First-principles data

Task: estimate the rev-vdW-DF2 result for Al$_{2}$B (P6$_{3}$/mmc) (using the Al$_{2}$C cell parameters).
Answer: average DOS within approximately ±0.2 eV of the Fermi level 0.306 states/eV per atom

Task: estimate the DFT-PBEsol result for CGe3 (P-4m2).
Answer: average DOS within approximately ±0.2 eV of the Fermi level 0.113 states/eV per atom, VRH shear modulus G 64.04 GPa, isotropic Young's modulus in the Voigt–Reuss–Hill (VRH) scheme 158.7 GPa, C$_{11}$ 175.1 GPa, C$_{12}$ 59.58 GPa and C$_{13}$ 65.25 GPa

Task: estimate the r2SCAN+rVV10 result for LaIr3Cu2 (P6/mmm).
Answer: average DOS within approximately ±0.2 eV of the Fermi level 0.724 states/eV per atom

Q: What does hybrid DFT (HSE06) give for MgAu2ZnGa (P3m1)?
A: The average DOS within approximately ±0.2 eV of the Fermi level is 0.199 states/eV per atom.

Q: What does DFT (r2SCAN) give for Au2Zn3 (R-3m)?
A: The average DOS within approximately ±0.2 eV of the Fermi level is 0.203 states/eV per atom.

Task: estimate the DFT-PBEsol result for ScPtCuZn (I-4m2) (on the lattice of ScPtPdZn).
Answer: average DOS within approximately ±0.2 eV of the Fermi level 0.607 states/eV per atom and average band velocity magnitude at E$_{F}$ 4.219 10⁵ m/s

Task: estimate the DFT (r2SCAN) result for YZn$_{2}$Ge (Amm2).
Answer: average DOS within approximately ±0.2 eV of the Fermi level 0.327 states/eV per atom

Task: estimate the DFT-PBEsol result for La4Sc (R-3m) (at 1 GPa).
Answer: average DOS within approximately ±0.2 eV of the Fermi level 1.662 states/eV per atom

Task: estimate the hybrid DFT (HSE06) result for BaSbAs (Amm2) (at 4.5 GPa) (remark: doubtful).
Answer: average DOS within approximately ±0.2 eV of the Fermi level 0.299 states/eV per atom

Q: What does DFT (r2SCAN) give for Ag2Cu3 (R-3m)?
A: The average DOS within approximately ±0.2 eV of the Fermi level is 0.262 states/eV per atom, the direction-averaged Drude plasma frequency is 6.910 eV, the bare in-plane plasma frequency ω$_{p}$,ab is 7.222 eV, the Drude plasma energy ħω_p along the c axis is 6.239 eV, the directionally averaged resistivity–mean free path product is 10.62 10⁻¹⁶ Ω m² and the ρλ figure of merit for basal-plane transport is 9.714 10⁻¹⁶ Ω m².

Q: What does DFT-PBEsol give for SrRuIrO$_{6}$ (P312)?
A: The average DOS within approximately ±0.2 eV of the Fermi level is 0.461 states/eV per atom, the degree of spin polarisation around E$_{F}$ is 45.15 %, the VRH shear modulus G is 37.24 GPa, the isotropic Young's modulus in the Voigt–Reuss–Hill (VRH) scheme is 99.25 GPa, the C$_{11}$ is 219.0 GPa and the C$_{12}$ is 141.4 GPa.

Task: estimate the r2SCAN+rVV10 result for MgIr$_{2}$Sn$_{2}$ (P$\bar{3}$m1) (ε$_{biax}$ = +1.5% in the (11$\bar{2}$0) plane, all other strains zero).
Answer: average DOS within approximately ±0.2 eV of the Fermi level 0.385 states/eV per atom